Simulation summary

Crystal, Space group, Case, Theory, Remark, Result
product adduct in the gas-phase ligand-exchange reaction of Mo(CH3)2F4 with Al(CH3)3 to give Mo(CH3)3F3 and Al(CH3)2F, -, S = 0, PBE0-D3(BJ)//ωB97X-D3(BJ), not checked against measurements, enthalpy at 298 K relative to the separated reactants -195.0 kJ/mol
reaction ScCp2Cl(g) + 5/2 Si2Cl6(g) → ScSi(s) + 4 SiCl4(g) + 5 C2H2(g), -, -, CCSD(T) with measured sublimation enthalpies and rev-vdW-DF2's formation energy of the solid, -, reaction enthalpy at 298 K 10.71 eV
one Pb atom on free-standing monolayer 1H-WSe2 with a vacancy of one W and all its six Se neighbours, -, where it lands, r²SCAN+rVV10, this method missed its lab check, distance from the sheet's mid-plane 0.00 Å
reaction Ni(Me-amd)* → Ni* + Me-amd* on Si-terminated NiSi2(111) precovered with 5.2 Cl per nm², -, "1.15 nm² cell, Me-amd: N,N'-dimethylacetamidinate", harmonic transition-state theory on r²SCAN+rVV10//rev-vdW-DF2, the same calculation in rev-vdW-DF2 missed its lab check on clean surfaces' barriers, "log10 of the forward rate constant in s⁻¹ (200 °C) -5.4; log10 of the forward rate constant in s⁻¹ (300 °C) -2.2; log10 of the forward rate constant in s⁻¹ (400 °C) 0.0; log10 of the backward rate constant in s⁻¹ (300 °C, per site at unit coverages) -3.9"
amorphous Al2O3 surface with an F coverage of 7.2 nm⁻², -, "ligand transfer F* + Ga(NMe2)3 → NMe2* + GaF(NMe2)2, which hands NMe2 to a top Al atom (originally bonded to 2 O and 2 F), 1.11 nm² surface cell", ωB97M-V//r²SCAN+rVV10, "not checked against measurements; one patch of a glass that a learned potential made; the surface is metastable, as it has a lower form", "adsorption energy before reaction (negative if bound) -2.21 eV; reaction energy (from the separated reactants to the separated products) 0.22 eV; reaction energy (from the separated reactants to the adsorbed products, before desorption) -1.29 eV; desorption energy of the gaseous product 1.51 eV"
amorphous indium gallium zinc oxide with an atomic ratio of In:Ga:Zn = 10:1:1, -, "In atom (neighbours O at 2.16, 2.19, 2.19 and 2.20 Å; H at 1.82 Å; nearest metal Ga at 3.37 Å; 1.82 Å from the defect) at interstitial H (charge -1; as H on metal; nearest metals In at 1.8 Å, Zn at 2.2 Å, In at 2.8 Å, In at 3.2 Å and In at 3.2 Å)", HSE06 on r²SCAN geometries, "such values missed their lab check, which had only other elements; a learned potential made the glass; usually not the lowest form at this charge; includes a lasting rearrangement of the glass; the sign means little, as η is near 1", quadrupole coupling C_Q of ¹¹⁵In -278 MHz; field-gradient asymmetry η 0.90
hydroxylated monoclinic HfO2(001) surface (7.6 bridging OH/nm²), -, "C atom (bonded to 3 H and O) of intact adsorbed MeOH, areal coverage of 0.95 per square nanometer", HSE06 ΔSCF on r²SCAN+rVV10 geometries, "its lab check passed, but had no case like this", "core-level C 1s binding energy (from the vacuum level of the adsorbate-free surface, calibrated to one measured line) 292.22 eV"
"fluorinated rutile TiO2 (110) surface in reconstructed form, terminal and bridging F present, with 3.5 O per nm² replaced by 2 F each", -, 1.15 nm² surface cell, rev-vdW-DF2//r²SCAN+rVV10, "a rebuilt layer, which a real surface needn't reach; sensitive to the slab's thickness", shift of the vacuum level from the unmodified surface (against the potential deep in the slab) -0.10 eV
interstitial B at the coincidence interface of Si-terminated CoSi2(111) with N-terminated wurtzite AlN(000-1), -, "areal solute density 1/1.10 nm⁻², commensurate 9:13 surface cells, θ = 13.9°, ε(AlN) = 0.7%, 0.7%", r2SCAN, "this method missed its lab check; an idealized interface, with no sites tried inside the AlN; it's nearly two separate defects in one place; may depend strongly on the coverage; on the faces it's nearly two separate defects; the conductor would break within itself first", Rice-Wang change in the work of separation per solute atom (negative if embrittling) (solute on the CoSi2 fracture surface) 0.01 eV; change in the work of separation per area (solute on the CoSi2 fracture surface) 0.00 J/m²
purple plague, No. 225, "La diffusing by the vacancy mechanism, on the Al sublattice, in a pair with one Al vacancy", PBEsol on r²SCAN geometries, the same calculation in r2SCAN missed its lab check; an upper bound, activation energy of diffusion at a fixed vacancy concentration -0.54 eV
titanium trialuminide, No. 139, "Nb_{Al}, lowest of the nonequivalent sites, elemental-reference or zero-vacancy-energy bounds for the rich limits, equilibrium with other compounds disregarded", optB86b-vdW on r²SCAN geometries, not checked against measurements, "solution energy (Ti-rich, Nb from bulk Nb) 0.06 eV; solution energy (Al-rich, Nb from bulk Nb) 0.60 eV"
reaction Ru(C6H6)(chd)* → Ru(cyclo[CCHCHCHCHCH])(chd)* + H* on Al-terminated RuAl(100) precovered with 1.2 chd per nm², -, "1.61 nm² cell, chd: 1,3-cyclohexadiene", harmonic transition-state theory on rev-vdW-DF2, "this method missed its lab check on clean surfaces' barriers; the barrier may be too low, as DFT didn't follow the whole path; any barrier to entering the layer is left out; may be too fast, as any rise to the separated fragments isn't counted", "log10 of the reaction probability per collision from the gas (300 °C, if the layer doesn't block it) -3.7"